Calculated properties

| Formula | Space group | Case | Theory | Remark | Result |
|---|---|---|---|---|---|
| single gas-phase pair of neutral Ar and Cu atoms | - | lowest electronic state found, unrestricted calculation | scalar-relativistic Hartree-Fock | unlike r2SCAN's | net unpaired electron count at an internuclear distance of 0.25 Å 3; net unpaired electron count at an internuclear distance of 0.35 Å 3 |
| indium gallium zinc oxide (ZnInGaO4) | #160 | boron atom occupying a gallium lattice site (B_Ga), ordered host, defect in charge state 0 | PBEsol | its small supercell probably lowers the symmetry | B–O distance (5th nearest O atom) 3.25 Å; B–O stretching force constant for the 5th nearest O atom -0.6 eV/Å² |
| self-trapped holes (a peroxide at charge +2) in amorphous In2O3 | - | on atoms within a few Å of an O site at the top of the valence band, originally bonded to In at 2.06 Å, In at 2.10 Å, In at 2.12 Å | HSE06 | a learned potential made the glass; not checked against measurements, and a related check on crystals missed; a single hole may be bound too weakly; one site in one model; includes a lasting rearrangement of the glass | charge-state transition level (2+/+) under the CBM 1.02 eV; charge-state transition level (+/0) under the CBM 1.02 eV; charge-state transition level (2+/+) referenced to the VBM 0.86 eV; charge-state transition level (+/0) referenced to the VBM 0.86 eV |
| carbon interstitial in the subsurface region of C54-TiSi2(111) (Si-terminated) | - | axes a < b < c, 1.5 C atoms/nm², most stable site up to 2.15 Å deep | RPBE on rescaled rev-vdW-DF2 geometries | the same calculation in rev-vdW-DF2 missed its lab check on pure metals; the clean surface is partly reconstructed; a host atom moved far off its site | absorption energy (C referenced to gas-phase CH4 − 2 H2, negative = exothermic) 2.78 eV |
| near-interface trivalent silicon (two Si back bonds, one O back bond), Al2O3/SiO2 bilayer on Si(001) | - | d = 0.6 Å into Si, interface 1: upper Si(001)/SiO2 | HSE06 | one site in one model | integrated spin density in charge state -1 0.00 μ_B; shortest bond length of the Si atom, to O, charge state -1 1.704 Å; IAO atomic charge of Si for the defect in charge state -1 0.20 e |
| surface step CHCHO* + O* → CCHO* + OH* on the (321) face of molybdenum | - | - | harmonic transition-state theory on RPBE//rev-vdW-DF2 | - | log₁₀(k1/s⁻¹), forward step, per site with θ = 1 for each adsorbed reactant, T = 200 °C 0.4; log₁₀(k1/s⁻¹), forward step, per site with θ = 1 for each adsorbed reactant, T = 300 °C 2.6; log₁₀(k1/s⁻¹), forward step, per site with θ = 1 for each adsorbed reactant, T = 400 °C 4.1; log10 of the site-normalized backward rate constant in s⁻¹ at unit coverages, 300 °C 3.4 |
| magnesium- and germanium-codoped wurtzite GaN, with 12.5% and 12.5% of cation sites occupied, respectively | - | zero stress, single Ga36Mg6Ge6N48 SQS, monodomain state | HSE06 | the same calculation in r2SCAN+rVV10 missed its lab check | piezoelectric charge coefficient (d33) 3.1 pm/V; piezoelectric charge coefficient (d31) -1.5 pm/V; piezoelectric charge coefficient (d15) -3.1 pm/V; d33,f (clamped film, along c) 2.32 pm/V |
| the reaction SiCl2F2* → SiCl2F* + F* on Si-terminated MnP-type RhSi(011) (axes b < a < c) | - | - | harmonic transition-state theory on RPBE//rev-vdW-DF2 | further bonds break past the saddle | log10 of the site-normalized backward rate constant in s⁻¹ at unit coverages, 300 °C -2.4; reactive sticking coefficient at 300 °C (log10) -15.0 |
| gaseous PH2Cl⁻ | - | doublet, anion of: chlorophosphine | ωB97X-D3(BJ) | - | Hirshfeld charge of the phosphorus atom -0.23 e; Hirshfeld net atomic charge on each hydrogen -0.04 e; Hirshfeld charge of the chlorine atom -0.69 e; unpaired spin population on phosphorus from Hirshfeld analysis 0.75; Hirshfeld spin population per H atom 0.03; unpaired spin population on chlorine from Hirshfeld analysis 0.20 |
| 4H-silicon carbide | - | oxygen–vacancy defect pair (O_i–V_Si), 4H, charge state -1, S = 1/2, hexagonal Si site, approximately Cs symmetry | r²SCAN on HSE06 geometries | - | total net spin on carbon atoms 0.90 electrons; total net spin on oxygen atoms 0.05 electrons; total net spin on silicon atoms 0.05 electrons |
| Al0.67Sc0.33N with 12.5% cation-site Ti doping compensated by 4.17% cation-site vacancies in the layered-hexagonal (h-BN-type) phase, layers held planar | - | stress-free, Al24Sc16Ti6N48 SQS supercell, one configuration | r²SCAN+rVV10 | - | cell volume normalised by the number of cation sites 22.30 Å3; lattice constant ratio (c/a) 1.236 |
| CH2NH(ads) → CH2(ads) + NH(ads) on Ni(111) | - | - | harmonic transition-state theory on r²SCAN+rVV10//rev-vdW-DF2 | the same calculation in rev-vdW-DF2 missed its lab check on barriers | log₁₀ of the forward rate constant kf (s⁻¹) at 200 °C 5.0; log₁₀ of the forward rate constant kf (s⁻¹) at 300 °C 6.4; log₁₀ of the forward rate constant kf (s⁻¹) at 400 °C 7.5; log10 of the site-normalized backward rate constant in s⁻¹ at unit coverages, 300 °C 2.3; reactive sticking coefficient at 300 °C (log10) 0.0 |
| gaseous AlH3(py) | - | name: trihydrido(pyridine)aluminium | ωB97X-D3(BJ) | - | Hirshfeld charge of the aluminum atom 0.26 e; Hirshfeld charge per terminal H on the central Al atom -0.20 e; Hirshfeld charge on the pyridine ligand 0.34 e |
| amorphous HfO2 with 6.7 OH/nm² | - | reaction O-H* + HfCp2Cl2 → O-Hf(C5H5)Cl2* + CpH (HfCp2Cl2 = dichlorobis(cyclopentadienyl)hafnium) at a full inhibitor layer of (dimethylamino)trimethylsilane (bound by SiMe3(NMe2) + H* → SiC3H9* + C2H7N; 2.5 per nm²), cell footprint 1.19 nm², gas pressure set to 10 Pa | transition-state theory on optB88-vdW//r²SCAN+rVV10 | not checked against measurements; from a constrained structure, not a true saddle; one patch of a glass that a learned potential made; other bonds change too; with estimated vibrations | common logarithm of the net per-site reaction rate in s⁻¹ at 150 °C, competition from other reactions ignored -24.1; common logarithm of the net per-site reaction rate in s⁻¹ at 250 °C, competition from other reactions ignored -19.9; common logarithm of the net per-site reaction rate in s⁻¹ at 350 °C, competition from other reactions ignored -17.0 |
| fcc Cu(111) / Os2Al3-type Os2Al3(110) junction | - | lower crystal first, 12:2 ratio of surface cells, max. strain 2.3%, 12° between close-packed directions of adjacent crystals | LAK + Landauer transport | the same calculation in r2SCAN missed its lab check on sharp joins of pure metals; an idealized interface | RA product 2.74 fΩ m²; mean probability of electron backscattering into the lower Cu for incidence from that side 78.2 %; average reflection probability of electrons arriving from the overlying Os2Al3 55.5 %; G/A (Landauer) 0.2435 ×10¹⁵ S/m² |
| sp²-bonded amorphous BN | - | one HF molecule, lowest-energy interstitial site of one cell, centre 2.79 Å from the nearest pristine host atom, shortest contact with the host H···N 1.75 Å | r²SCAN+rVV10 | not checked against measurements; the glass is a bond-switching model; for the intact gas, which may also react with the glass | ΔE_sol (free gas → dissolved state, negative if exothermic) -0.67 eV; vibrational zero-point contribution to the solution energy E_sol 0.07 eV |